DFT results

With GGA-PBEsol, we obtain for the (11-20) surface of HgSnSe (P3m1) (8.3 Å film) an E$_{vac}$ − E$_{CBM}$ of 4.08 eV.